Simulation summary

wurtzite ZnO in P63mc, N on O's site next to Si on Zn's site, charge +1 by r2SCAN meta-GGA (remark: such values missed their lab check, which had only other elements) -> initial-state Zn 2p binding-energy shift from the perfect crystal (mean over 3 atoms 2.5 Å from the defect's centre) 0.36 eV, initial-state Zn 2p binding-energy shift from the perfect crystal (one atom 3.0 Å from the defect's centre) 0.68 eV, initial-state Zn 2p binding-energy shift from the perfect crystal (mean over 2 atoms 3.3 Å from the defect's centre) 0.73 eV, initial-state Zn 2p binding-energy shift from the perfect crystal (one atom 3.4 Å from the defect's centre) 0.70 eV, initial-state Zn 2p binding-energy shift from the perfect crystal (mean over 2 atoms 3.8 Å from the defect's centre) 0.71 eV, initial-state Zn 2p binding-energy shift from the perfect crystal (one atom 4.0 Å from the defect's centre) 0.71 eV